Sc/Nb-substituted BaZrO3 in the perovskite structure (1 Zr-site Sc and 1 Zr-site Nb per 8 f.u.), minimum-energy configuration among those sampled, fully optimized, C2/m symmetry, a ≤ b ≤ c in pseudocubic notation; LDA (remark: not checked against measurements); cell parameter a 4.124 angstrom; b 4.128 angstrom; lattice parameter c 4.128 angstrom; cell volume divided by the number of formula units 70.26 Å^3; average cation–anion–cation bond angle between linked octahedra 171.9 deg; largest cell-angle deviation Δθ_max from 90° 0.1 deg
perovskite CaTiO3/CaHfO3 (111) superlattice, period of 1 + 1 cation planes, relaxed to zero stress, P21/c, pseudocubic frame with a ≤ b ≤ c; PBEsol (remark: not checked against measurements); cell parameter a 3.883 angstrom; b 3.896 angstrom; lattice parameter c 3.896 angstrom; cell volume divided by the number of formula units 58.92 Å^3; average cation–anion–cation bond angle between linked octahedra 149.4 deg; largest cell-angle deviation Δθ_max from 90° 1.6 deg
AlN:In,La (8.33 and 8.33 cat%, respectively), layered hexagonal structure with the layers fixed flat, stress-free, Al40In4La4N48 SQS supercell, one configuration; r²SCAN+rVV10 (remark: not checked against measurements); unit-cell parameter a 3.393 angstrom; lattice constant c 4.434 angstrom
SiC (F-43m), held under 8 GPa hydrostatic compression; RPBE; a-axis lattice constant 4.346 angstrom [experimental value: SiC (β (3C), F-43m) at ambient pressure: a = 3.073, c = 7.57 Å (hexagonal setting of cubic cell)]
layered hexagonal (held flat) Al0.67Sc0.33N with Zn on 2.08% of the cation sites and Hf on 2.08% of the cation sites, stress-free, one quasi-random Al30Sc16HfZnN48 cell; LDA (remark: not checked against measurements); unit-cell parameter a 3.417 angstrom; lattice constant c 4.255 angstrom
yttrium-doped rocksalt ZnO, dopant site fraction 12.5%, compensating cation-vacancy site fraction 6.25%, stress-free, Zn39Y6O48 SQS supercell, one configuration; r²SCAN+rVV10 (remark: not checked against measurements); unit-cell parameter a 4.340 angstrom
ZB AlN:Si,C (2.08% of cations replaced by Si, 2.08% of anions by C), stress-free, Al47SiCN47 SQS supercell, one configuration; r²SCAN+rVV10 (remark: not checked against measurements); unit-cell parameter a 4.365 angstrom
Cr-doped rocksalt GaN with 4.17% of the cation sites substituted, stress-free, Ga46Cr2N48 SQS supercell, one configuration; r2SCAN (remark: not checked against measurements); unit-cell parameter a 4.217 angstrom
layered hexagonal (held flat) ZnO with Be on 8.33% of the cation sites, clamped to the wurtzite phase's (0001) plane at +1% biaxial strain, one quasi-random Zn44Be4O48 cell; PBEsol (remark: not checked against measurements); unit-cell parameter a 3.214 angstrom; lattice constant c 4.876 angstrom
Hf-substituted perovskite BaZrO3 (2 Hf on Zr sites per 8 formula units), one quasi-random cell, stress-free, space group Cmcm, pseudocubic axes a ≤ b ≤ c; LDA (remark: not checked against measurements; its symmetry isn't settled); cell parameter a 4.134 angstrom; b 4.145 angstrom; lattice parameter c 4.145 angstrom; cell volume divided by the number of formula units 71.01 Å^3; average cation–anion–cation bond angle between linked octahedra 171.1 deg; largest cell-angle deviation Δθ_max from 90° 0.2 deg
Be/Sn co-doped rocksalt AlN with 8.33% Be and 8.33% Sn on the cation sites, stress-free, Al40Be4Sn4N48 SQS supercell, one configuration; LDA (remark: not checked against measurements); unit-cell parameter a 4.061 angstrom
BeO with 8.33% cation-site Mg doping in the layered-hexagonal (h-BN-type) phase, layers held planar, stress-free, Be44Mg4O48 SQS supercell, one configuration; r²SCAN+rVV10 (remark: not checked against measurements); unit-cell parameter a 2.745 angstrom; lattice constant c 4.951 angstrom
ZB ZnO containing 16.7% lithium and 16.7% yttrium (cation basis), stress-free, Zn32Li8Y8O48 SQS supercell, one configuration; r²SCAN+rVV10 (remark: not checked against measurements); unit-cell parameter a 4.598 angstrom
layered hexagonal (held flat) GaN with Zn on 12.5% of the cation sites and Ge on 12.5% of the cation sites, stress-free, one quasi-random Ga36Zn6Ge6N48 cell; r2SCAN (remark: not checked against measurements); unit-cell parameter a 3.306 angstrom; lattice constant c 4.738 angstrom
perovskite BaTiO3:K,Nb with 2 K_Ba and 2 Nb_Ti per 8 formula units, solid solution modeled by a single SQS, zero applied stress, Cm space group, a ≤ b ≤ c in pseudocubic notation; PBEsol (remark: not checked against measurements); cell parameter a 3.981 angstrom; b 3.981 angstrom; lattice parameter c 4.033 angstrom; cell volume divided by the number of formula units 63.93 Å^3; average cation–anion–cation bond angle between linked octahedra 172.9 deg; largest cell-angle deviation Δθ_max from 90° 0.1 deg
perovskite BaTiO3/BaSnO3 (111) superlattice, 1 and 1 cation planes in turn, stress-free, space group Fm-3m, pseudocubic axes a ≤ b ≤ c; r²SCAN+rVV10 (remark: not checked against measurements); cell parameter a 4.051 angstrom; b 4.051 angstrom; lattice parameter c 4.051 angstrom; cell volume divided by the number of formula units 66.49 Å^3; average cation–anion–cation bond angle between linked octahedra 180.0 deg